Simulation summary

O vacancy near the interface of SiO2 on the polar faces of 4H-SiC, d = 0.7 Å into a-SiO2 from interface 2, 4H-SiC(000-1) C face / a-SiO2 by r2SCAN (remark: one site in one model; shallow levels aren't counted) → stable charge state q for all Fermi levels in the 4H-SiC gap 0.00 e